Calculated properties

Bi$_{2}$GeSe$_{4}$ [R3m, #160] by vdW-DF-cx → total magnetic moment per atom 0.00 μ_B/atom
scandium carbide (Sc$_{3}$C$_{4}$) [P4/mnc, #128] by revTPSS → total magnetic moment per atom 0.00 μ_B/atom
Ca-Zn-Al compound Ca$_{2}$Zn$_{12}$Al$_{5}$ [R$\bar{3}$m, #166] by r2SCAN meta-GGA → total magnetic moment per atom 0.00 μ_B/atom
La-Zr-Rh compound LaZrRh [P4/nmm, #129] by r2SCAN+rVV10 → total magnetic moment per atom 0.00 μ_B/atom
Ti$_{6}$GeN [R$\bar{3}$m, #166] by r2SCAN meta-GGA → total magnetic moment per atom 0.00 μ_B/atom
yttrium cobalt germanide (Y$_{3}$Co$_{2}$Ge$_{4}$) [C2/m, #12] by r2SCAN meta-GGA → total magnetic moment per atom 0.00 μ_B/atom
calcium zinc titanium oxide (Ca$_{23}$ZnTi$_{4}$O$_{32}$) [Cmmm, #65] by r2SCANh → total magnetic moment per atom 0.00 μ_B/atom
ordered Sc$_{0.5}$In$_{0.5}$N [Pna2$_{1}$, #33] by r2SCAN meta-GGA → total magnetic moment per atom 0.00 μ_B/atom
LiIn(IO$_{3}$)$_{4}$ [P$\bar{1}$, #2] by r2SCAN+rVV10 → total magnetic moment per atom 0.00 μ_B/atom
Ag8MnHf4O4(PO4)7 [P1] by r2SCAN meta-GGA (remark: the magnetic order is undecided) → total magnetic moment per atom 0.04 μ_B/atom
orthorhombic LuFeO$_{3}$ by r2SCAN meta-GGA → total magnetic moment per atom 0.00 μ_B/atom [experiment: saturation moment per atom = 0.0108 μB (orthoferrite, in a saturating field, weak ferromagnetic moment of canted antiferromagnet)]
BiTiNbO6 [Pna21] by r2SCAN+U → total magnetic moment per atom 0.00 μ_B/atom
silver zinc gallium telluride (AgZnGaTe$_{3}$) [Cm, #8] by r2SCAN+rVV10 → total magnetic moment per atom 0.00 μ_B/atom
cesium bismuth oxide (CsBiO$_{2}$) [C2/c, #15] by r2SCAN meta-GGA → total magnetic moment per atom 0.00 μ_B/atom
yttrium scandium aluminum nitride (YSc$_{7}$Al$_{24}$N$_{32}$) [Cmm2, #35] by r2SCANh → total magnetic moment per atom 0.00 μ_B/atom
AlGeTe$_{3}$ [P$\bar{3}$1m, #162] by r2SCAN+rVV10 → total magnetic moment per atom 0.00 μ_B/atom
FeRh3O8 [Immm] by r2SCAN meta-GGA (remark: the magnetic order is undecided) → total magnetic moment per atom 0.03 μ_B/atom
orthorhombic Ni$_{4}$Nb$_{2}$O$_{9}$ [Pbcn, #60] by DFT (PBEsol) → total magnetic moment per atom 0.00 μ_B/atom
calcium zinc telluride (CaZn$_{4}$Te$_{5}$) [P3m1, #156] by r2SCAN+rVV10 → total magnetic moment per atom 0.00 μ_B/atom
cesium zirconium telluride (Cs$_{4}$ZrTe$_{4}$) [P$\bar{1}$, #2] by r2SCAN+rVV10 → total magnetic moment per atom 0.00 μ_B/atom
Co-Ni-Ag compound Co$_{8}$Ni$_{23}$Ag [P4/mmm, #123] by r2SCAN meta-GGA → total magnetic moment per atom 1.02 μ_B/atom
lanthanum zinc oxide (La$_{2}$ZnO$_{2}$) [I4/mmm, #139] by r2SCAN meta-GGA → total magnetic moment per atom 0.00 μ_B/atom
LuAg$_{16}$Ga$_{7}$Al$_{8}$S$_{32}$ [I$\bar{4}$, #82] by r2SCANh → total magnetic moment per atom 0.00 μ_B/atom
La$_{12}$Y$_{11}$GaO$_{24}$(O$_{2}$)$_{12}$ [Cm, #8] by r2SCAN meta-GGA → total magnetic moment per atom 0.00 μ_B/atom
NaLiZnP$_{2}$O$_{7}$ [P2$_{1}$/c, #14] by r2SCAN meta-GGA → total magnetic moment per atom 0.00 μ_B/atom
praseodymium niobium oxide (Pr$_{3}$NbO$_{7}$) [Cmcm, #63] by r2SCAN meta-GGA (remark: 4f moments left out) → total magnetic moment per atom 0.00 μ_B/atom
Mg$_{16}$SiC$_{7}$ [Fm$\bar{3}$m, #225] by r2SCANh → total magnetic moment per atom 0.00 μ_B/atom
Bi$_{4}$ZrSi$_{5}$O$_{18}$ [Pm, #6] by r2SCAN meta-GGA → total magnetic moment per atom 0.00 μ_B/atom
Nd-Cu-Sn compound Nd$_{3}$Cu$_{4}$Sn$_{4}$ [Immm, #71] by r2SCAN meta-GGA (remark: 4f moments left out) → total magnetic moment per atom 0.00 μ_B/atom
yttrium copper telluride (YCuTe$_{2}$) [P2/m, #10] by r2SCAN+rVV10 → total magnetic moment per atom 0.00 μ_B/atom
TbPd₅Al₂ [I4/mmm] by r2SCAN meta-GGA (remark: 4f moments left out) → total magnetic moment per atom 0.00 μ_B/atom
AgAsS$_{2}$ [R$\bar{3}$, #148] by r2SCAN meta-GGA → total magnetic moment per atom 0.00 μ_B/atom